r2SCAN+rVV10 shifted to the HSE06 gap run on C9H17B10NO in P-1 finished: refractive index at 589 nm in a direction 49° from the a axis = 1.68, refractive index at 589 nm at 22° to the c axis = 1.84, n(589 nm) at 34° from the b axis = 1.92
r2SCAN+rVV10 run on cubic NaCu3TiTe4 in P-43m, cubic finished: computed minimum vertical band gap in the presence of SOC = 1.58 eV
r2SCAN+U run on tetragonal CaLaNiO4 in I4mm, tetragonal finished: resistivity–mean free path product along the worst axis = 344 ×10⁻¹⁶ Ω m², charge-current spin polarization Pj = 100 %
r2SCAN+rVV10 run on orthorhombic SbNS2Cl6 in Immm, orthorhombic finished: computed minimum vertical band gap in the presence of SOC = 1.81 eV
r²SCAN run on YAgSn2 in P4/mmm finished: imaginary part of the interband dielectric function at 0.5 eV = 84, imaginary part of the interband dielectric function at 0.75 eV = 56, imaginary part of the interband dielectric function at 1 eV = 41, imaginary part of the interband dielectric function at 1.25 eV = 28, imaginary part of the interband dielectric function at 1.5 eV = 29, imaginary part of the interband dielectric function at 2 eV = 18
r²SCAN run on tetragonal Ca5Ga4Al in P4/mmm, tetragonal finished: mean Bader atomic volume of calcium = 14.8 Å³, mean Bader atomic volume of gallium = 33.9 Å³, mean Bader atomic volume of aluminum = 35.4 Å³
HSE06 run on monoclinic La2CoHfO6 in P2_1/c, monoclinic finished: highest Co on-site moment magnitude within atom-centered spheres = 2.65 Bohr magnetons
r²SCAN run on tetragonal La2Au3Al4Sn in P-4m2, tetragonal finished: formation energy from the elements = -0.77 eV per atom
r2SCAN+U run on triclinic Na2FeGeCl6 in P1, triclinic finished: V/N = 23.7 A^3/atom
r2SCAN+rVV10 run on monoclinic LiOsCl6 in C2/m, monoclinic finished: V/N = 22.9 A^3/atom
r2SCAN+rVV10 shifted to the HSE06 gap run on monoclinic C14H9IN4O2 in P2_1, monoclinic finished: RI (long-wavelength limit) = 1.89, electronic part of the relative permittivity (εel) = 3.59, index of refraction at 589 nm = 1.97, birefringence Δn at long wavelengths = 0.244, Δn(589 nm) = 0.290, photon energy hν at the 1 per micron onset of direct absorption = 2.79 eV
r²SCAN run on orthorhombic Ca2Ni2GaC in Immm, orthorhombic finished: volume-specific absorption cross-section σ_abs/V of a small sphere in H₂O (400–700 nm) = 20 μm²/μm³, volume-specific absorption cross-section σ_abs/V of a small sphere in H₂O (700–1350 nm) = 8.0 μm²/μm³